First-principles data

ZnFeCrO4 (Imma) was studied in r2SCAN+U, where its incompressibility equals 191 GPa. BiNa₁₁O₁₆Sn₄ (No. 3) was studied in r2SCAN+rVV10, where its incompressibility equals 90 GPa. CrCu₂Fe₃O₈ (No. 17) was studied in r2SCAN, where its incompressibility equals 188 GPa. Within r2SCAN, CrN₃Nb₂ (No. 189) is found to have an incompressibility of 283 GPa.